{"formula": "CuPd6Sb", "sg": "P4/mmm, No. 123", "xc": "r²SCAN", "maximum ρλ over the transport axes [×10⁻¹⁶ Ω m²]": 16.1}
{"formula": "Cs6H3ClF2", "sg": "C2/m, No. 12", "xc": "r2SCAN+rVV10", "energy above the hull (EAH) [meV per atom]": 34, "E_coh [eV per atom]": 2.71, "ρ_calc [g cm⁻³]": 3.88}
{"formula": "Ga3Sc2La", "sg": "P4/mmm, No. 123", "xc": "r²SCAN", "real part of the dielectric function at 633 nm": -4.3, "imaginary part of the relative permittivity at 633 nm": 25}
{"formula": "Pt4Er3", "sg": "R-3, No. 148", "xc": "r²SCAN", "single-crystal elastic constant C11 [GPa]": 166, "single-crystal elastic constant C12 [GPa]": 112, "single-crystal elastic constant C13 [GPa]": 103, "single-crystal elastic constant C33 [GPa]": 217, "single-crystal elastic constant C44 [GPa]": 36.5, "single-crystal elastic constant C14 [GPa]": 2.0}